{"compound": "triclinic BiNbO4", "system": "Ir-on-Nb substitution (site 1 of 2), site fraction 1/4", "method": "BEEF-vdW", "net spin moment of the cell [μB]": 1.999, "largest spin moment on one atom [μB]": 1.003}
{"compound": "MgZn2O3", "space_group": "Amm2", "system": "Cu-on-Zn substitution (site 3 of 4), site fraction 1/8", "method": "HSE06", "net spin moment of the cell [μB]": 1, "largest spin moment on one atom [μB]": 0.754}
{"compound": "CsRbTl2I4", "space_group": "P2/m", "system": "neutral Tl-site vacancy (site 2 of 2), 32 atoms per supercell", "method": "r2SCAN+rVV10", "net spin moment of the cell [μB]": 1, "largest spin moment on one atom [μB]": 0.104}
{"compound": "akimotoite (MgSiO3)", "system": "Sb-on-Si substitution, site fraction 1/8", "method": "rVV10", "net spin moment of the cell [μB]": 0.999, "largest spin moment on one atom [μB]": 0.254}
{"compound": "BaMnCO3F2", "space_group": "P6_3/m", "system": "Cl-on-O substitution, site fraction 1/18", "method": "mBEEF", "net spin moment of the cell [μB]": 29, "largest spin moment on one atom [μB]": 4.594}
{"compound": "pyrite-type SnO2", "space_group": "Pa-3", "system": "Mo-on-Sn substitution, doped with 12.5% molybdenum", "method": "BEEF-vdW", "remark": "doubtful: the moment doesn't fit the electron count, so bands are partly filled on this k-mesh", "net spin moment of the cell [μB]": 1.72, "largest spin moment on one atom [μB]": 1.390}
{"compound": "GeSiN2O", "space_group": "Pc", "system": "Cl substituting for O (next to 1 Ge and 1 Si), 1 in 8", "method": "r2SCAN+D3(BJ)", "net spin moment of the cell [μB]": 1, "largest spin moment on one atom [μB]": 0.131}
{"compound": "CuAsSe2", "space_group": "Pnma", "system": "Mn substituting for Cu, 25% Mn", "method": "r2SCAN+rVV10", "remark": "doubtful: the moment doesn't fit the electron count, so bands are partly filled on this k-mesh", "net spin moment of the cell [μB]": 4.571, "largest spin moment on one atom [μB]": 4.307}
{"compound": "Cd3Zn3S4Te2", "space_group": "P3m1", "system": "Ag-on-Zn substitution (site 3 of 3), site fraction 1/12", "method": "r2SCAN", "remark": "doubtful: the moment doesn't fit the electron count, so bands are partly filled on this k-mesh", "net spin moment of the cell [μB]": 0.556, "largest spin moment on one atom [μB]": 0.094}
{"compound": "LuAlNb2O8", "space_group": "P1", "system": "Hf-on-Nb substitution (6-fold site), site fraction 1/6", "method": "N12", "net spin moment of the cell [μB]": 1.001, "largest spin moment on one atom [μB]": 0.638}
{"compound": "Pb3Hf2TiO9", "space_group": "P3m1", "system": "Sb-on-Hf substitution (site 1 of 2), site fraction 1/4", "method": "TM", "net spin moment of the cell [μB]": 1.001, "largest spin moment on one atom [μB]": 0.238}
{"compound": "coesite (SiO2)", "space_group": "C2/c", "system": "Re-on-Si substitution (site 2 of 2), site fraction 1/8", "method": "SCAN", "net spin moment of the cell [μB]": 1, "largest spin moment on one atom [μB]": 0.807}
{"compound": "Li2CuO2", "space_group": "C2/m", "system": "S-on-O substitution, site fraction 1/12", "method": "optPBE-vdW", "remark": "doubtful: the moment doesn't fit the electron count, so bands are partly filled on this k-mesh", "net spin moment of the cell [μB]": 5.424, "largest spin moment on one atom [μB]": 0.543}
{"compound": "wurtzite-stannite Cu2HgSiS4", "system": "As-on-Hg substitution, site fraction 1/4", "method": "LDA", "net spin moment of the cell [μB]": 1, "largest spin moment on one atom [μB]": 0.596}
{"compound": "Li6NCl3", "space_group": "P-3m1", "system": "Se-on-Cl substitution (site 1 of 2), site fraction 1/12", "method": "LDA", "remark": "doubtful: the moment doesn't fit the electron count, so bands are partly filled on this k-mesh", "net spin moment of the cell [μB]": 0.556, "largest spin moment on one atom [μB]": 0.048}
{"compound": "K2NaFeF6", "space_group": "Fm-3m", "system": "neutral Na-site vacancy, 40 atoms per supercell", "method": "optPBE-vdW", "net spin moment of the cell [μB]": 19, "largest spin moment on one atom [μB]": 4.136}
{"compound": "Bi3Te2S", "space_group": "P-3m1", "system": "Cl-on-Te substitution (6-fold site), site fraction 1/12", "method": "rVV10", "remark": "doubtful", "net spin moment of the cell [μB]": 0.113, "largest spin moment on one atom [μB]": 0.007}
{"compound": "YGaAl6N8", "space_group": "P-42m", "system": "neutral N-site vacancy (next to 3 Al and 1 Y), 32 atoms per supercell", "method": "r2SCAN+D3(BJ)", "remark": "doubtful", "net spin moment of the cell [μB]": 1}
{"compound": "Ba2MgB2O6", "space_group": "R-3m", "system": "Cd-on-B substitution, site fraction 1/8", "method": "LDA", "net spin moment of the cell [μB]": 1, "largest spin moment on one atom [μB]": 0.181}
{"compound": "InGaAlAs3", "space_group": "P3m1", "system": "neutral As-site vacancy (next to 3 Al and 1 In), 24 atoms per supercell", "method": "PBEsol", "remark": "doubtful: the moment doesn't fit the electron count, so bands are partly filled on this k-mesh", "net spin moment of the cell [μB]": 0.561, "largest spin moment on one atom [μB]": 0.031}
{"compound": "3R-CuInO2", "system": "Ru-on-In substitution, site fraction 1/7", "method": "PBEsol+SOC", "remark": "doubtful: the moment doesn't fit the electron count, so bands are partly filled on this k-mesh", "net spin moment of the cell [μB]": 0.694, "largest spin moment on one atom [μB]": 0.558, "largest orbital moment on one atom, in size [μB]": 0.074}
{"compound": "MgAl10O16", "space_group": "R3m", "system": "neutral Mg-on-Al antisite (site 3 of 6), 27-atom cell", "method": "OFR2", "net spin moment of the cell [μB]": 0.999, "largest spin moment on one atom [μB]": 0.114}
{"compound": "V2O5", "space_group": "P-1", "system": "Ca substituting for V (5-fold site), 1 in 8", "method": "GAM", "net spin moment of the cell [μB]": 1, "largest spin moment on one atom [μB]": 1.068}
{"compound": "Ge7Si7C2", "space_group": "Cm", "system": "neutral H interstitial, 32-atom cell", "method": "r2SCAN", "remark": "doubtful: the moment doesn't fit the electron count, so bands are partly filled on this k-mesh", "net spin moment of the cell [μB]": 0.575, "largest spin moment on one atom [μB]": 0.115}